Ruddlesden-Popper-type Sr3Ti2O7, (001) epilayer with -1% biaxial strain, sp. gr. I4/mmm by r²SCAN+rVV10 (remark: not checked against measurements) -> strain energy E_strain relative to the zero-stress cell 31.5 meV per formula unit, average in-plane stress σ_avg (> 0 for tension) -3.4 GPa
NiSi2 (nickel disilicide) (Fm-3m), Si randomly substituted for Ni, 9% of Ni sites, equivalent to 2.9 per 100 total lattice sites, no thermal vibrations, isotropic average by r²SCAN + Kubo-Greenwood on PBEsol geometries (remark: not checked against measurements) -> electrical resistivity in the T → 0 limit 46.8 μΩ cm, residual electrical resistivity normalized by defect concentration 16 μΩ cm per % of sites
glassy InGaZnO4, O atom (bonded to 2 In and 2 Zn; 3.52 Å from the defect) at an O vacancy holding one H (charge +1; as H on metal; the missing O was bonded to 2 In, 1 Ga and 1 Zn; nearest metals Ga at 1.7 Å, In at 2.4 Å, Zn at 2.6 Å, In at 2.8 Å and Zn at 3.2 Å) by LAK on r²SCAN geometries (remark: such values missed their lab check; a learned potential made the glass) -> nuclear quadrupole coupling constant C_Q of ¹⁷O -3.02 MHz
amorphous SiO2 surface bearing 4.1 OH groups per nm², reaction GeH4 → GeH3* + H* (with the H going to the surface's O, opening one of the surface's Si-O bonds), 1.45 nm² slab cell, gas phase at 10 Pa by transition-state theory on ωB97M-V//r²SCAN+rVV10 (remark: r2SCAN+rVV10 missed its lab check on sticking probabilities; one patch of a glass that a learned potential made; the product can fall back, so it assumes a further step that takes 1 s; the reference surface relaxed to a lower form; the slab has a lower form; with estimated vibrations) -> base-10 logarithm of the per-site net rate in s⁻¹ at 150 °C, assuming no competing reactions -25.9, base-10 logarithm of the per-site net rate in s⁻¹ at 250 °C, assuming no competing reactions -20.7, base-10 logarithm of the per-site net rate in s⁻¹ at 350 °C, assuming no competing reactions -17.3, base-10 logarithm of the per-site net rate in s⁻¹ at 450 °C, assuming no competing reactions -16.2